{"formula": "InGaZnO₄ (amorphous, low density, 4.75 g/cm³)", "case": "In atom (with a share of the trapped electrons; neighbours O at 2.12, 2.13, 2.25, 2.28 and 2.37 Å; nearest metal In at 2.80 Å; 2.38 Å from the defect) at an O vacancy holding one H (charge -1; as H on metal; the missing O was bonded to 2 In and 1 Zn; nearest metals In at 1.4 Å, In at 2.4 Å, Zn at 2.6 Å, Ga at 3.1 Å and In at 3.7 Å)", "xc": "HSE06 ΔSCF on r²SCAN geometries", "remark": "not checked against measurements; a learned potential made the glass; metals trap two of the electrons, and in HSE06 such forms are almost never as stable as charge +1; without the cell's charged background, about 0.2 eV higher per unit of positive charge", "XPS chemical shift ΔEb of the In 3d level relative to its mean in the defect-free film [eV]": -0.35}